With rev-vdW-DF2, we obtain for CrPt$_{3}$S$_{8}$ in C2/m a density of states within about 0.4 eV of the Fermi level of 0.278 states/eV per atom, a spin polarisation near the Fermi level of 30.54 % and a largest spin moment on one atom of 2.611 μB.

With SCAN, we obtain for ordered In$_{0.5}$Al$_{0.5}$Se in Cm a calculated smallest direct gap of 1.361 eV.

With AM05, we obtain for Ba2GaAgO4 in P4/mmm (on the lattice of Ba2ScAgO4) a calculated band gap of 0.70 eV.

With PBEsol+DMFT, we obtain for tetragonal SrCuO$_{2}$ (ε$_{biax}$ = -1.2% in the (100) plane) a largest lasting moment of a d shell in the paramagnet of 0.153 μB, a largest instantaneous moment of a d shell of 0.749 μB and a mass enhancement of the quasiparticles of 1.566.

Calculations on FeCoPd$_{6}$ in P4/mmm with PBEsol yield a bulk modulus of 201 GPa.

Calculations on WMg6 in Fm-3m with AM05 yield a density of states within about 0.2 eV of the Fermi level of 1.071 states/eV per atom.

Calculations on RbLaSe$_{2}$ in R$\bar{3}$m with HSE06 yield a calculated smallest direct gap of 3.463 eV, a shear modulus (Hill average) of 19.98 GPa, a Young's modulus (Hill average) of 49.99 GPa, an elastic constant C11 of 67.86 GPa, an elastic constant C12 of 20.37 GPa and an elastic constant C13 of 19.11 GPa.

With r²SCAN, we obtain for In$_{2}$VF$_{6}$ in C2/m (AFM stacking of FM (010) layers) a largest spin moment on one atom of 1.096 μB.